DFT results

r²SCAN+rVV10 gives SrSn₃S₄ (strontium tin sulfide) (space group R3m) a magnetic moment of 0.0 μB per atom.

GGA-PBEsol predicts that Cs₂ZnNi₃S₄ (cesium zinc nickel sulfide) (space group C222) has a formation energy of -0.7 eV per atom.

r²SCAN gives trirutile Al₂TeO₆ a density of 5.32 g/cm³, an energy above competing phases of -128 meV/atom and a cohesive energy of 5.32 eV/atom.

HSE gives Pt₄SeS₃ (space group P4̄m2) a computed band gap of 1.6 eV.